Computed values

Ba3Sb2P4 in C2/c | r2SCAN | formation energy: -0.79 eV per atom
LuAsO4 in I41/amd | HSE06 | formation energy: -2.50 eV per atom
ZrPd2In in Fm-3m | WC | formation energy: -0.74 eV per atom
Hf2RhCu3Al2 in P3m1 | HSE06 | formation energy: -0.53 eV per atom
Fe5MnSi2 in P-4m2 | SevenNet-l3i5 (machine-learned potential) | formation energy: -0.37 eV per atom
CoAg2 in I4/mmm | WC (remark: doubtful: it includes the strain energy of another functional's geometry) | formation energy: 0.36 eV per atom
LaPtO4 in P-1 | PBEsol | formation energy: -1.57 eV per atom
CsReF6 in R-3m | PBEsol | formation energy: -2.41 eV per atom
ZnSnGePAs in P1 | r2SCAN | formation energy: -0.07 eV per atom
ScInS2 in R3m | HSE06 | formation energy: -1.44 eV per atom
ordered Pt3Te0.5Se3.5 in Cm | HSE06 (remark: doubtful: it includes the strain energy of another functional's geometry) | formation energy: -0.42 eV per atom
RuRhNiCu in Cmm2 | r2SCAN-L (remark: doubtful: it includes the strain energy of another functional's geometry) | formation energy: 0.28 eV per atom
Hf2Ni3Cu3 in R32 | SCAN+rVV10 (remark: doubtful: it includes the strain energy of another functional's geometry) | formation energy: -0.35 eV per atom
SbScO3 in R3m | PBEsol | formation energy: -2.47 eV per atom
LaLu2Co2B2O3 in I4/mmm | r2SCAN | formation energy: -1.87 eV per atom
CuHg2GaTe4 in I-42m | PBEsol+D3(BJ) (remark: doubtful: it includes the strain energy of another functional's geometry) | formation energy: -0.10 eV per atom